- tetragonal La₂RhIn₄Ge₂ (I4/mmm, no. 139): GGA-PBEsol lowest optical phonon at the zone centre (negative if imaginary) 55.87 cm⁻¹
- rhombohedral NiCu₃Al₃ (R3m, no. 160): EAM (force field) (remark: doubtful: it relaxed to a cell whose proportions differ from the given one's by over 8%) lowest optical phonon at the zone centre (negative if imaginary) 39.52 cm⁻¹